Simulation summary

## ordered CdSe0.2S0.8 (#160), Li incorporated on the Cd sublattice, site 3a at 0 0 0.4, in the growth that favours it most
r2SCAN+rVV10 with HSE06 band edges results
formation energy with Fermi level at valence band top (charge +1): 1.33 eV
formation energy with Fermi level at valence band top (charge 0): 1.03 eV
formation energy with Fermi level at valence band top (charge -1): 1.17 eV